Computed values

r2SCAN+SOC predicts that Y2Zr3Zn2 (R3m, No. 160) (remark: doubtful: it includes the strain energy of another functional's geometry) has an E_form of -0.18 eV atom⁻¹.
DFT (PBEsol) predicts that In3GaP4 (P-4m2) has an E_form of -0.24 eV atom⁻¹.
HSE06 hybrid DFT gives MgLaGe2 (P4/mmm, No. 123) an E_form of -0.49 eV atom⁻¹.
SevenNet-l3i5 (machine-learned potential) gives In2GeBr2I2 (C2/m, No. 12) an E_form of -0.60 eV atom⁻¹.